DFT results

Within RPBE//rev-vdW-DF2, the SiFI2* → SiFI* + I* elementary reaction on Si-terminated ZrSi2 ((021) facet, axes c < a < b) is found to have a reaction barrier measured from the adsorbed reactant of 0.19 eV. the reaction TaBr* → Ta* + Br* on Al-terminated Al3Ta(110) precovered with 2.9 I per nm² (1.4 nm² surface supercell) was studied in r²SCAN+rVV10//rev-vdW-DF2 (remark: the same calculation in rev-vdW-DF2 missed its lab check on clean surfaces' barriers; an adsorbed state may be short-lived), where its reaction barrier measured from the adsorbed reactant equals 0.39 eV and its activation energy of the reverse reaction from the separately adsorbed products equals 0.24 eV. Within RPBE//rev-vdW-DF2, the elementary step SiBr3* → SiBr2* + Br* on the Si-terminated (210) surface of HfSi (cell with b < c < a) is found to have a reaction barrier measured from the adsorbed reactant of 0.05 eV. Within r²SCAN+rVV10//rev-vdW-DF2, the splitting of surface-bound SiH into adsorbed hydrogen and silicon atoms on Pt(111) (remark: the same calculation in rev-vdW-DF2 missed its lab check) is found to have a reaction barrier measured from the adsorbed reactant of 0.86 eV. Within optB88-vdW//rev-vdW-DF2, SiH3N(CH3)2* → SiH2N(CH3)2* + H* on the Si-terminated NbSi2(10-12) surface with 7.8 CH3/nm² preadsorbed (1.53 nm² surface supercell) (remark: the same calculation in rev-vdW-DF2 missed its lab check on clean surfaces' barriers; the surface itself rearranges; may include a further rebuilding of the surface; getting through the layer probably has a higher barrier) is found to have a reaction barrier measured from the adsorbed reactant of 0.60 eV and an E_TS relative to the gas-phase reactant of 0.10 eV. Within optB88-vdW//rev-vdW-DF2, the elementary step HCHO* → CH2* + O* on the Rh(111) surface precovered by 2.5 Me-amd nm⁻² (1.57 nm² cell, Me-amd: N,N'-dimethylacetamidinate) (remark: the same calculation in rev-vdW-DF2 missed its lab check on clean surfaces' barriers) is found to have a reaction barrier measured from the adsorbed reactant of 1.14 eV and an activation energy of the reverse reaction from the separately adsorbed products of 1.27 eV. CH2C(CH)CH2* → CH2C(C)CH2* + H* on the Al-terminated NiAl(100) surface was studied in optB88-vdW//rev-vdW-DF2 (remark: the same calculation in rev-vdW-DF2 missed its lab check; an H atom lies under the surface at this top, so a lower path may exist; a much lower path may exist), where its reaction barrier measured from the adsorbed reactant equals 1.80 eV. Within r²SCAN+rVV10//rev-vdW-DF2, the reaction Ni(acac)2* → Ni(acac)* + acac* on Ni/Si-terminated NiSi(111) precovered with 2.6 N(CH3)2 per nm² (1.54 nm² cell, acac: acetylacetonate) (remark: the same calculation in rev-vdW-DF2 missed its lab check on clean surfaces' barriers; the layer rearranges into a higher form than its reference, and a lower one may exist; an adsorbed state may be short-lived; a lower path may have been missed; DFT didn't follow the whole path; the top lies below the separated reactants or products) is found to have a reaction barrier measured from the adsorbed reactant of -0.11 eV. Within optB88-vdW//rev-vdW-DF2, the reaction Ta(CH3O)(NH2)* → Ta(NH2)* + CH3O* on N-terminated ε-TaN(10-11) (remark: the same calculation in rev-vdW-DF2 missed its lab check) is found to have a reaction barrier measured from the adsorbed reactant of 0.87 eV. CHCHCCHCCH* → CHCHCCHCC* + H* on Ir(100) was studied in optB88-vdW//rev-vdW-DF2 (remark: the same calculation in rev-vdW-DF2 missed its lab check), where its reaction barrier measured from the adsorbed reactant equals 1.00 eV. Within rev-vdW-DF2, the reaction HCOOH* → HCOO* + H* on Mo(110) precovered with 2.3 (EtCp) per nm² (1.75 nm² cell) (remark: this method missed its lab check on clean surfaces' barriers) is found to have a reaction barrier measured from the adsorbed reactant of 0.39 eV and an activation energy of the reverse reaction from the separately adsorbed products of 1.68 eV. Within r²SCAN+rVV10//rev-vdW-DF2, the reaction CH3CH2OH* → CH3CH2O* + H* on Ru(0001) precovered with 1.3 hfac per nm² (1.59 nm² cell, hfac: hexafluoroacetylacetonate) (remark: the same calculation in rev-vdW-DF2 missed its lab check on clean surfaces' barriers; the barrier may be too high, as the path starts above the reactants' lowest state) is found to have a reaction barrier measured from the adsorbed reactant of 1.24 eV and an activation energy of the reverse reaction from the separately adsorbed products of 1.75 eV. Within r²SCAN+rVV10//rev-vdW-DF2, the surface reaction Pt(CH3)2(CO)2* → Pt(CH2)(CH3)(CO)2* + H* over PtSi(011), Si-terminated, axes b < a < c, with a preadsorbed I density of 5.7 per nm² (1.58 nm² surface supercell) (remark: the same calculation in rev-vdW-DF2 missed its lab check on clean surfaces' barriers; the surface itself rearranges) is found to have a reaction barrier measured from the adsorbed reactant of 2.55 eV and an E_TS relative to the gas-phase reactant of 2.02 eV. the elementary step Co(CH2CHCH2)(CO)3* → Co(CH2CHCH)(CO)3* + H* on CoSi(100) (Co/Si termination, Cl precoverage 6.4 nm⁻²) (1.56 nm² surface supercell) was studied in optB88-vdW//rev-vdW-DF2 (remark: the same calculation in rev-vdW-DF2 missed its lab check on clean surfaces' barriers; the surface itself rearranges; the layer rearranges into a higher form than its reference, and a lower one may exist; the barrier may be too high, as the path starts above the reactants' lowest state), where its reaction barrier measured from the adsorbed reactant equals 0.74 eV. Within r²SCAN+rVV10//rev-vdW-DF2, the reaction Ti(C6H6)* → Ti* + C6H6* on Si/Ti-terminated C54-TiSi2(131) (axes a < b < c) (remark: the same calculation in rev-vdW-DF2 missed its lab check; a much lower path may exist; only an estimate, as no saddle converged) is found to have a reaction barrier measured from the adsorbed reactant of 1.72 eV. Within RPBE//rev-vdW-DF2, the reaction Mo(CH3C(CH2)(CH3)N)((CH3)3CN)(N(CH3)2)2* → Mo((CH3)3CN)(N(CH3)2)2* + CH3C(CH2)(CH3)N* on Mo/N-terminated β-Mo2N(001) is found to have a reaction barrier measured from the adsorbed reactant of 1.09 eV.